Relaxed structures from a DFT study of an N vacancy near the interface of Si3N4 on the polar faces of Al0.25Ga0.75N

They can include metastable forms and reference structures, such as a clean host or a free molecule. Learned potentials proposed many of the starting structures, and made any amorphous part.

A periodic cell (Al40Ga110H42N291Si100, charge +1), relaxed in HSE06:
583
Lattice="11.0371 11.4701 0 -11.9201 11.4701 0 -0.3003 -0.2072 23.7841" pbc="T T T"
H -4.186 10.311 0.018
H 7.322 10.312 0.029
N 0.039 6.63 0.533
N -1.722 12.67 0.471
N 9.756 12.669 0.482
N -0.404 18.101 0.536
N -2.306 4.407 0.679
N -2.747 15.878 0.678
N 0.75 3.521 0.837
N 2.125 8.898 0.844
N -0.915 9.68 0.824
N -7.176 11.074 0.77
N 4.306 11.075 0.769
N -4.93 13.448 0.802
N 6.551 13.449 0.806
N -8.09 14.182 0.832
N 3.39 14.184 0.83
N 0.309 14.992 0.835
N -5.831 16.496 0.765
N 5.646 16.496 0.764
N -1.358 21.149 0.841
N -3.175 7.371 0.918
N -6.237 8.041 0.916
N 5.247 8.041 0.919
N -3.614 18.842 0.926
N 1.677 20.37 0.859
N 3.1 5.805 0.967
N -4.009 10.418 1.005
N 7.477 10.419 1.019
N -10.287 11.882 0.977
N 1.195 11.884 0.958
N 2.655 17.276 0.974
Ga -3.176 13.964 1.237
Ga 8.303 13.967 1.243
Ga -1.339 7.856 1.33
Al -2.228 10.967 1.313
Al 9.255 10.969 1.334
Ga -1.78 19.325 1.336
Al 0.403 1.679 1.36
Ga -0.527 4.872 1.392
Ga -3.646 5.572 1.44
Ga 1.786 7.05 1.372
Al 0.839 10.187 1.42
Ga -5.383 11.741 1.418
Ga 6.097 11.741 1.42
Ga -8.557 12.362 1.435
Ga 2.922 12.362 1.431
Al -0.037 13.147 1.351
Ga -6.235 14.659 1.393
Ga 5.245 14.661 1.395
Ga -0.969 16.34 1.392
Ga -4.088 17.041 1.441
Ga 1.343 18.52 1.377
Al 0.392 21.657 1.439
Ga 2.578 4.092 1.456
Al 4.763 6.267 1.452
Ga -4.492 8.629 1.543
Ga -7.578 9.328 1.496
Ga 3.9 9.329 1.494
Ga 2.136 15.561 1.456
Al 4.322 17.737 1.454
Ga 6.988 8.63 1.551
N -2.252 10.933 3.232
N -3.129 13.98 3.249
N 0.355 1.755 3.28
N -0.516 4.845 3.307
N -1.378 7.838 3.291
N 0.861 10.073 3.328
N 9.233 10.927 3.259
N -0.085 13.223 3.269
N 8.352 13.98 3.257
N -0.957 16.314 3.31
N -1.82 19.305 3.304
N 2.573 4.051 3.404
N -3.654 5.544 3.365
N 4.825 6.327 3.375
N 1.731 7.111 3.37
N -7.584 9.318 3.424
N 3.898 9.319 3.421
N -5.395 11.67 3.368
N 6.086 11.671 3.372
N -8.429 12.421 3.386
N 3.053 12.422 3.38
N -6.261 14.788 3.354
N 5.219 14.79 3.356
N 2.133 15.521 3.405
N -4.095 17.015 3.37
N 4.384 17.797 3.376
N 1.286 18.58 3.382
N 0.409 21.54 3.353
N -4.531 8.61 3.452
N 6.951 8.609 3.464
Ga -2.276 4.285 3.948
Al 3.039 5.827 3.913
Ga -0.932 9.644 3.927
Ga -10.236 11.916 3.916
Ga 1.245 11.913 3.909
Ga -1.823 12.706 3.935
Ga 9.657 12.71 3.947
Ga -4.924 13.478 3.919
Ga 6.555 13.481 3.923
Ga -2.719 15.748 3.942
Al 2.6 17.295 3.914
Ga 0.801 3.522 3.964
Ga -0.035 6.606 3.989
Ga -3.148 7.339 3.974
Al -6.263 8.076 4.013
Al 5.213 8.075 4.012
Al 2.138 8.851 3.994
Ga -4.025 10.431 3.965
Ga 7.451 10.434 3.972
Ga -7.134 11.14 4.032
Ga 4.344 11.141 4.032
Ga -8.019 14.223 3.984
Ga 3.462 14.221 3.984
Ga 0.362 14.984 3.958
Al -5.836 16.521 3.968
Al 5.647 16.523 3.972
Ga -0.479 18.073 3.992
Ga -3.588 18.806 3.979
Al 1.698 20.321 4
Ga -1.379 21.098 3.955
N 2.998 5.839 5.845
N 2.554 17.311 5.847
N -1.381 1.215 5.906
N 0.773 3.54 5.921
N -2.227 4.295 5.901
N -0.032 6.554 5.941
N -3.143 7.356 5.912
N -6.287 8.126 5.894
N 5.193 8.125 5.894
N 2.166 8.848 5.897
N -9.316 8.85 5.906
N -0.942 9.646 5.879
N -4.056 10.451 5.918
N 7.425 10.452 5.929
N -10.232 11.921 5.899
N 1.254 11.926 5.886
N -1.822 12.69 5.889
N -4.934 13.422 5.895
N 6.546 13.425 5.9
N -8.029 14.215 5.928
N 3.454 14.217 5.928
N 0.333 15.007 5.916
N -2.671 15.759 5.895
N -5.819 16.505 5.855
N 5.664 16.51 5.859
N -3.586 18.819 5.931
N -1.395 21.074 5.941
N -7.111 11.125 5.985
N 4.37 11.126 5.985
N -0.479 18.019 5.958
Ga -2.719 2.497 6.508
Ga 2.568 4.049 6.518
Al -0.497 4.8 6.522
Ga -3.606 5.556 6.494
Ga -6.705 6.317 6.51
Ga 4.769 6.315 6.508
Al 1.721 7.091 6.486
Ga -1.366 7.87 6.53
Ga -4.501 8.64 6.501
Ga 6.969 8.645 6.493
Al -7.581 9.362 6.521
Al 3.893 9.363 6.519
Ga -10.648 10.138 6.545
Ga 0.832 10.142 6.543
Ga -2.267 10.909 6.538
Ga 9.21 10.907 6.546
Al -5.371 11.678 6.527
Al 6.105 11.683 6.53
Ga -0.056 13.199 6.549
Ga -3.16 13.955 6.503
Ga -6.255 14.719 6.526
Ga 5.226 14.727 6.529
Ga 2.128 15.517 6.513
Al -0.941 16.252 6.511
Ga -4.055 17.005 6.481
Al 1.283 18.562 6.481
Ga 0.386 1.737 6.557
Ga -8.466 12.43 6.557
Ga 3.011 12.431 6.559
Ga -1.821 19.292 6.595
N -0.488 4.789 8.419
N -3.656 5.554 8.431
N 1.728 7.094 8.378
N -4.535 8.624 8.446
N 6.966 8.624 8.442
N -7.561 9.328 8.414
N 3.931 9.326 8.411
N -5.381 11.682 8.432
N 6.101 11.683 8.437
N -3.163 13.963 8.447
N -0.936 16.256 8.409
N -4.091 17.01 8.42
N 1.263 18.577 8.375
N 0.417 1.699 8.533
N -2.727 2.504 8.452
N 2.613 4.007 8.481
N -6.662 6.315 8.472
N 4.83 6.313 8.47
N -1.373 7.908 8.472
N -10.628 10.194 8.531
N 0.848 10.188 8.516
N -2.265 10.909 8.491
N 9.214 10.909 8.508
N -8.488 12.473 8.522
N 2.982 12.47 8.523
N -0.025 13.169 8.522
N -6.285 14.752 8.485
N 5.188 14.753 8.488
N 2.166 15.479 8.476
Ga -2.283 4.318 9.028
Al -5.376 5.033 9.049
Ga -0.038 6.603 9.023
Ga -3.165 7.359 9.014
Al -6.255 8.088 9.027
Al 5.223 8.083 9.024
Ga -2.725 15.761 9.021
Al -5.821 16.497 9.047
Ga -0.493 18.059 8.985
Ga -3.618 18.803 8.979
Ga -1.396 1.269 9.115
Ga 0.845 3.523 9.133
Ga 3.021 5.815 9.088
Ga -9.314 8.855 9.119
Ga 2.156 8.855 9.106
Ga -4.049 10.405 9.083
Ga 7.42 10.41 9.098
Ga -7.16 11.132 9.064
Ga 4.309 11.133 9.063
Ga -1.831 12.697 9.104
Ga -4.939 13.463 9.088
Ga 6.533 13.471 9.092
Al -8.017 14.232 9.1
Al 3.455 14.227 9.099
Ga 0.408 14.976 9.127
Ga 2.577 17.279 9.088
Ga -0.917 9.69 9.188
Al 1.276 11.92 9.163
Al -10.18 11.95 9.172
Ga -1.306 21.367 9.302
N -5.355 5.002 10.943
N -0.017 6.641 10.947
N -3.136 7.381 10.922
N -6.267 8.084 10.913
N 5.218 8.084 10.909
N -2.723 15.782 10.94
N -5.785 16.475 10.938
N -0.477 18.135 10.904
N -3.55 18.863 10.878
N -2.284 4.316 10.95
N 2.967 5.843 11.035
N -4.047 10.411 11.046
N -7.211 11.049 11.003
N 4.265 11.046 11.002
N -1.851 12.764 11.046
N -8.013 14.24 11
N 3.458 14.237 10.999
N 2.514 17.317 11.031
N -1.414 1.3 11.056
N 0.821 3.498 11.129
N -9.299 8.814 11.079
N 2.18 8.806 11.073
N 7.431 10.415 11.054
N -10.231 11.925 11.089
N 1.244 11.923 11.085
N -4.88 13.452 11.058
N 6.594 13.452 11.062
N 0.376 14.974 11.119
N -0.92 9.753 11.207
N -1.36 21.248 11.239
Ga -0.511 4.869 11.528
Ga -0.955 16.339 11.51
Al -2.698 2.589 11.579
Ga -3.621 5.623 11.582
Ga -6.699 6.273 11.557
Ga 4.784 6.27 11.557
Ga -1.381 7.899 11.602
Ga -4.494 8.595 11.563
Ga 6.985 8.596 11.553
Al -7.543 9.267 11.603
Al 3.927 9.263 11.598
Ga -5.45 11.639 11.594
Ga 6.015 11.643 11.596
Al -0.089 13.179 11.641
Al -3.132 14.045 11.573
Ga -6.246 14.7 11.63
Ga 5.223 14.702 11.63
Ga -4.051 17.089 11.565
Ga -1.82 19.38 11.605
Al 0.355 1.714 11.652
Al 1.669 7.073 11.675
Ga -8.435 12.444 11.705
Ga 3.03 12.437 11.703
Al 1.225 18.55 11.663
Ga 2.606 4.061 11.784
Ga -2.345 11.025 11.753
Ga 9.104 11.056 11.8
Ga 2.162 15.529 11.782
Ga -10.503 10.132 11.9
Ga 0.943 10.116 11.865
H 0.235 1.493 13.226
H -0.203 12.988 13.219
H -8.23 12.588 13.287
H 3.262 12.59 13.284
N -2.537 2.949 13.383
N -4.503 8.276 13.449
N 6.979 8.268 13.433
N -5.822 11.5 13.426
N 5.657 11.502 13.428
N -2.972 14.418 13.375
N -1.117 16.677 13.434
N -0.683 5.201 13.453
N -3.404 5.769 13.495
N -6.473 6.106 13.453
N 5.014 6.1 13.451
N 1.387 7.158 13.545
N -1.493 7.812 13.494
N 4.056 8.687 13.547
N -3.832 17.243 13.473
N 0.941 18.636 13.532
N -1.932 19.289 13.487
N -7.424 8.691 13.551
N 2.951 4.281 13.658
N -6.346 14.611 13.731
N 5.129 14.612 13.732
N 2.506 15.754 13.655
N -9.905 9.837 13.819
N 1.572 9.835 13.811
N -2.897 11.477 13.804
N 8.582 11.478 13.812
H -0.019 4.537 13.877
Si -2.326 4.57 13.93
H -7.218 9.621 13.947
H 4.261 9.618 13.941
H -5.376 14.866 13.946
H 6.099 14.868 13.944
Si -2.761 16.037 13.916
H -0.452 16.011 13.858
Si -3.087 7.411 14.008
Si -5.992 7.614 14.041
Si 5.486 7.612 14.036
Si -3.528 18.881 14.003
Si -0.219 6.842 14.115
Si -0.659 18.314 14.111
Si -7.37 16.123 14.217
Si 4.106 16.125 14.216
H 0.456 2.648 14.31
Si 2.379 8.348 14.312
H 0.011 14.125 14.3
Si 1.941 19.816 14.312
H -2.157 10.985 14.356
H 9.322 10.991 14.372
Si -4.52 11.197 14.489
Si 6.954 11.203 14.495
Si -6.301 12.828 14.461
Si 5.169 12.83 14.46
Si -3.072 13.199 14.563
Si 8.401 13.209 14.574
N 0.556 3.393 15.007
N 0.112 14.871 14.997
Si 2.175 3.911 15.126
Si -10.581 10.61 15.117
Si 0.898 10.608 15.108
N -4.649 12.865 15.149
Si 1.731 15.38 15.123
N 6.824 12.866 15.155
N -10.39 12.28 15.382
N 1.086 12.28 15.377
N -0.805 10.657 15.529
N -1.247 22.129 15.53
N -2.274 4.318 15.596
N -2.71 15.797 15.582
N 5.686 7.661 15.746
N -3.019 7.857 15.713
N -8.549 14.22 15.706
N 2.927 14.219 15.704
N -3.461 19.327 15.707
N -1.374 1.844 15.767
N -5.794 7.66 15.751
N -4.892 10.184 15.786
N 6.587 10.184 15.786
N -7.256 11.952 15.769
N 4.22 11.951 15.769
N -1.815 13.315 15.761
N -0.391 6.791 15.865
N -7.221 16.312 15.947
N 4.255 16.312 15.946
N -0.833 18.263 15.86
Si -0.858 3.465 16.026
N -8.675 8.05 16
N 2.806 8.051 16.001
Si -1.301 14.936 16.018
Si -0.094 0.815 16.141
Si -0.537 12.282 16.135
Si -8.892 12.66 16.145
Si 2.582 12.659 16.143
H -2.443 5.104 16.208
H -2.879 16.582 16.194
N 1.499 16.73 16.249
N 1.943 5.259 16.252
Si -4.448 8.594 16.29
Si 7.031 8.594 16.29
Si -1.677 7.585 16.748
Si -7.11 7.935 16.744
Si 4.37 7.936 16.742
N -10.201 10.021 16.747
N 1.281 10.025 16.745
Si -2.12 19.055 16.746
Si -6.21 10.872 16.778
Si 5.267 10.873 16.778
Si -7.388 14.822 16.844
Si 4.088 14.822 16.842
H -5.505 13.536 16.931
H 5.971 13.537 16.931
Si 0.488 5.756 17.006
Si 0.045 17.225 17.004
Si 3.435 5.402 17.056
Si -0.369 10.202 17.148
Si 2.991 16.872 17.055
Si -0.813 21.673 17.151
Si -8.973 9.165 17.446
Si 2.506 9.166 17.444
N -7.242 9.582 17.371
N 4.239 9.582 17.372
N -0.412 4.219 17.468
N -0.857 15.69 17.462
N -6.233 13.838 17.582
N 5.242 13.838 17.581
H -4.669 6.055 17.696
H -5.113 17.527 17.696
N -1.183 8.918 17.787
N -9.329 12.835 17.788
N 2.147 12.835 17.786
N -1.629 20.389 17.785
N -0.146 0.318 17.861
N -2.079 6.434 17.942
N 4.051 6.711 17.949
N -0.588 11.788 17.857
N -2.522 17.904 17.939
N 3.604 18.181 17.949
N -4.403 8.775 18.005
N 7.077 8.774 18.003
N -5.081 11.597 18.032
N 6.397 11.598 18.031
N 3.493 4.014 18.061
N 3.048 15.484 18.059
H -9.887 12.098 18.191
H 1.588 12.099 18.188
N 0.601 6.752 18.438
N 0.157 18.224 18.435
H -3.181 13.619 18.532
H 8.297 13.62 18.539
Si -3.992 17.468 18.649
Si -3.55 5.998 18.651
Si -4.115 10.367 18.73
Si 7.363 10.367 18.73
Si -9.246 14.208 18.798
Si 2.23 14.207 18.797
Si -1.418 3.896 18.907
Si -1.86 15.366 18.903
N -1.827 2.215 18.978
Si -6.021 12.757 19.012
Si 5.457 12.758 19.011
N -2.27 13.685 18.975
N -3.124 4.435 19.2
Si -0.912 6.519 19.227
N -9.373 8.85 19.182
N 2.107 8.85 19.181
N -3.567 15.905 19.198
Si -1.355 17.989 19.225
Si -1.117 0.689 19.277
Si -1.558 12.159 19.274
N -2.505 10.678 19.351
N 8.973 10.678 19.351
Si -1.374 9.302 19.486
Si -1.817 20.772 19.486
Si -4.98 8.13 19.567
Si 6.498 8.13 19.567
Si 4.27 6.285 19.671
Si 3.827 17.755 19.67
N 1.302 3.035 19.828
Si 1.6 7.27 19.785
N -6.942 11.41 19.811
N 4.536 11.41 19.811
N 0.859 14.506 19.826
Si 1.157 18.74 19.784
N -0.547 4.984 19.932
N -0.989 16.454 19.929
N -8.103 13.768 19.978
N 3.374 13.769 19.976
N -6.5 16.382 20.03
N 4.978 16.382 20.028
N 2.561 5.867 20.124
N -3.984 6.866 20.1
N -6.588 7.931 20.118
N 4.891 7.931 20.118
N 2.117 17.336 20.123
N -4.425 18.336 20.099
N -1.585 7.779 20.169
N -4.841 9.758 20.17
N 6.638 9.758 20.169
N -5.524 13.961 20.226
N 5.954 13.961 20.225
N -2.028 19.249 20.168
Si -4.376 4.06 20.294
Si -4.817 15.531 20.294
N -0.028 9.894 20.435
Si -9.763 10.067 20.421
Si 1.716 10.068 20.421
N -9.783 11.794 20.358
N 1.695 11.794 20.357
N -0.47 21.364 20.434
Si 1.125 4.663 20.469
Si 0.683 16.134 20.467
Si -7.026 14.842 20.614
Si 4.451 14.843 20.612
Si -6.697 9.744 20.651
Si 4.781 9.745 20.65
Si -8.15 12.206 20.654
Si 3.328 12.206 20.653
Si 1.127 1.603 20.906
Si 0.685 13.074 20.904
N -0.491 0.937 21
H -0.385 10.705 20.953
N -0.933 12.409 20.996
H -0.828 22.175 20.951
Si -2.79 7.377 21.319
H 0.146 8.223 21.348
Si -3.232 18.847 21.319
H -0.297 19.695 21.348
N 0.693 7.364 21.398
N 0.25 18.836 21.398
N -8.341 9.891 21.517
N 3.138 9.892 21.516
Si -4.219 10.092 21.768
Si 7.258 10.092 21.768
N -4.134 4.326 22.035
N -3.548 11.747 22.019
N 7.932 11.745 22.024
N -4.575 15.797 22.034
N 0.772 4.828 22.183
N -1.937 6.03 22.213
N -3.283 8.742 22.178
N 8.194 8.742 22.18
N 0.329 16.301 22.182
N -2.378 17.502 22.214
N -5.95 10.15 22.254
N 5.529 10.151 22.254
H -4.354 12.298 22.328
H 7.125 12.298 22.33
N -7.856 12.411 22.332
N 3.623 12.412 22.331
N -7.415 15.115 22.27
N 4.063 15.116 22.268
Si -1.668 1.253 22.378
N 1.664 2.295 22.398
N -1.373 3.032 22.387
H -6.017 6.142 22.395
H 5.46 6.142 22.397
Si -2.111 12.725 22.373
N 1.223 13.769 22.395
N -1.815 14.505 22.383
Si -0.171 6.239 22.491
Si -0.613 17.711 22.491
Si -2.524 4.405 22.688
Si -2.965 15.877 22.687
Si -7.43 10.828 22.802
Si 4.05 10.829 22.802
Si -6.16 16.221 22.792
Si 5.319 16.221 22.792
Si 0.366 3.349 22.896
Si -8.501 13.882 22.894
Si 2.977 13.884 22.893
Si -0.076 14.82 22.894
H 1.893 8.68 23.609
H -1.263 9.454 23.586
H 1.439 20.156 23.622
H -1.704 20.929 23.603
H -3.528 7.329 23.693
H -6.507 7.885 23.681
H 4.981 7.887 23.684
H -3.967 18.802 23.7
